Simulation summary

Crystal; Space group; Theory; Result
TaV₄Mn₅; P4/mmm; r²SCAN; "mean Bader basin volume (Ta) 17.3 Å³; mean Bader basin volume (V) 11.5 Å³; mean Bader basin volume (Mn) 14.6 Å³"
Zr₄RhGa; I422; r²SCAN; bulk modulus 126 GPa